Computed values

Co (space group P63/mmc), P trapped at a vacancy, ferromagnetic, vacancies in equilibrium, under 1 bar of P2, if no compound forms by r²SCAN on rescaled RPBE geometries (remark: not checked against measurements; this functional tends to overestimate metals' moments; beyond the dilute limit, so only a formal value) → log10 of the equilibrium concentration of dissolved P in atoms per host atom at 100 °C 15.5, log10 of the equilibrium concentration of dissolved P in atoms per host atom at 400 °C 6.8, log10 of the equilibrium concentration of dissolved P in atoms per host atom at 800 °C 2.9